Computed values

tetragonal perovskite TiSnO$_3$ (P4mm); r2SCAN; high-frequency dielectric constant 6.12; lowest zone-center optical phonon frequency 74 cm-1; maximum phonon frequency ω$_{max}$ at Γ (with NAC) 917 cm-1